[r²SCAN] ZrSiO4 (space group I41/amd), vanadium (V, which isn't a vacancy) on Si's site: local magnetic moment on the V atom in charge state -2, within its PAW sphere = 2.21 μB